Computed values

With r2SCAN ΔSCF on r2SCAN+rVV10 geometries, we obtain for a Ti atom (in Br2Ti; bonded to 2 Br, and to 2 O of the surface) of the adsorbed product of the step O-H* + O-TiBr3* → (O)2TiBr2* + HBr (earlier: TiBr4 binds at O-H and loses Br as HBr) on hydroxylated (001) surface of anatase TiO2 with 4.7 terminal OH groups per nm² (coverage 0.78 × 10¹⁴ cm⁻²) (remark: not checked against measurements; the real surface's full reconstruction is left out; the product may have lower forms; less sure for a transition metal in a compound) a ΔBE(Ti 2p3/2) vs. gas-phase TiBr4 (reference Ti bonded to 4 Br) of -1.26 eV, an initial-state contribution to the titanium 2p3/2 chemical shift from titanium with 4 bonded bromine neighbours in TiBr4 vapour of -0.46 eV and an electronic relaxation part of the titanium 2p3/2 XPS shift, referenced to Ti attached to 4 Br in TiBr4 vapour of -0.80 eV.